DFT results

[HSE06] Ni2GeS4 (Fd-3m): volume per atom = 17 A^3/atom
[SevenNet-l3i5 (machine-learned potential)] Ag6Au2Mn (P-1): bulk elastic modulus = 102 GPa